DFT results

LAK on r²SCAN geometries gives a Zn atom (bonded to 4 O; 3.75 Å from the defect) at an O vacancy holding one H (charge +1; as H on metal; the missing O was bonded to 1 In, 1 Ga and 1 Zn; nearest metals In at 1.9 Å, Ga at 2.3 Å, Zn at 2.4 Å, In at 2.8 Å and In at 3.4 Å) in InGaZnO4 (amorphous) (remark: such values missed their lab check; a learned potential made the glass) a ⁶⁷Zn C_Q of 18.8 MHz.